Computed values

Q: What does HSE06 give for a substitutional rhodium impurity at the indium site (Rh$_{\mathrm{In}}$) in bixbyite indium oxide (In site with S$_{6}$ symmetry, neutral charge state)?
A: The on-site IFC of Rh (softest axis) is 25.9 eV/Å², the intermediate principal value of the onsite force-constant tensor Φ$_{ii}$ of the rhodium atom is 30.8 eV/Å² and the maximum principal value of the onsite force-constant tensor Φ$_{ii}$ of the rhodium atom is 30.8 eV/Å².